| Formula | Symmetry | Theory | Volume [Å^3/atom] |
|---|---|---|---|
| BaSr₂W₂O₉ | R3m | DFT-PBEsol | 13.1 |
| FrRb2Ag3P2 | R-3m | MS0 | 30.1 |